r2SCAN gives CuTaO₃F (P1̄) an electron effective mass m* of 15.00 m_e. r2SCAN predicts that Sr₃Sm₂PuN₆ (C2/m) has an electron effective mass m* of 5.50 m_e. r2SCAN gives Ba8Bi4O17 (Cm) an electron effective mass m* of 1.70 m_e. r2SCAN+rVV10 gives CsNbBr3Cl3 (R3m) an electron effective mass m* of 2.10 m_e. r2SCAN gives NaRhSe₂ (P3̄m1) an electron effective mass m* of 0.34 m_e. r2SCAN+rVV10 predicts that C₁₂H₁₈Cu₄I₄N₄ (P1̄) has an electron effective mass m* of 0.98 m_e. r2SCAN gives Ca₂NpTcN₅ (Cmc2₁) an electron effective mass m* of 1.90 m_e. r2SCAN+rVV10 gives RbK₂NpS₄ (P2/m) an electron effective mass m* of 9.20 m_e.